Compound & Space group & Case & Theory & Remark & ΔE$_{f}$ [eV] \\
\hline
Hf$_{3}$Co$_{4}$Si$_{4}$ & Immm & neutral antisite Co on the Si sublattice (6-fold site), 33-atom cell, μ$_{i}$ = μ$_{i}$(pure element) & optPBE-vdW & doubtful: it includes the strain energy of another functional's geometry & 2.3 \\
Ti$_{2}$ZnSb$_{3}$ & P$\bar{4}$m2 & neutral Ti-site vacancy, 24-atom cell, μ$_{i}$ = μ$_{i}$(pure element) & hybrid DFT (HSE06) & doubtful: it includes the strain energy of another functional's geometry & 2.3 \\
ordered Hf$_{0.75}$Zr$_{0.25}$S$_{1.75}$Te$_{0.25}$ & Pm & neutral antisite Zr on the Hf sublattice (next to 4 S), 24-atom cell, μ$_{i}$ = μ$_{i}$(pure element) & r2SCAN+D3(BJ) & - & 0.0 \\
ordered PtSSe$_{0.5}$Te$_{0.5}$ & P2/m & neutral antisite S on the Se sublattice, 24-atom cell, μ$_{i}$ = μ$_{i}$(pure element) & hybrid DFT (HSE06) & doubtful: it includes the strain energy of another functional's geometry & 0.1 \\
CoNiCu$_{2}$ & P3m1 & neutral Cu-site vacancy (next to 3 Co and 9 Cu), 36-atom cell, μ$_{i}$ = μ$_{i}$(pure element) & DFT (r2SCAN) & - & 1.2 \\
Ni$_{5}$GaSe$_{8}$ & I$\bar{4}$m2 & neutral Se-site vacancy (next to 4 Ni), 28-atom cell, μ$_{i}$ = μ$_{i}$(pure element) & MACE-MPA-0 (machine-learned potential) & - & 1.6 \\
Fe$_{7}$GaN$_{2}$ & Fm$\bar{3}$m & neutral Fe-site vacancy (12-fold site), 40-atom cell, μ$_{i}$ = μ$_{i}$(pure element) & SCAN+rVV10 & doubtful: it includes the strain energy of another functional's geometry & 1.4 \\
ordered Zr$_{0.75}$Ti$_{0.25}$As & P3m1 & neutral Zr-site vacancy (site 2 of 3), 32-atom cell, μ$_{i}$ = μ$_{i}$(pure element) & DFT (r2SCAN) & doubtful & 2.9 \\
Tl2MnCl2Br4 & I4/mmm & neutral Cl-on-Mn antisite, 36-atom cell, from the pure elements & DFT (r2SCAN) & doubtful: the cell's symmetry or starting geometry may have kept it from a lower structure & 7.2 \\
Sc$_{2}$Rh$_{5}$P$_{2}$ & P4/mmm & neutral interstitial Rh, 36-atom cell, μ$_{i}$ = μ$_{i}$(pure element) & rVV10 & doubtful: it includes the strain energy of another functional's geometry & 3.4 \\
Y$_{3}$ZrO & Pm$\bar{3}$m & neutral interstitial Y, 40-atom cell, μ$_{i}$ = μ$_{i}$(pure element) & SevenNet-0 (machine-learned potential) & - & 2.8 \\
SrY$_{2}$Ag$_{2}$Al$_{7}$ & C2/m & neutral Ag-site vacancy, 36-atom cell, μ$_{i}$ = μ$_{i}$(pure element) & hybrid DFT (HSE06) & doubtful: it includes the strain energy of another functional's geometry & 1.0 \\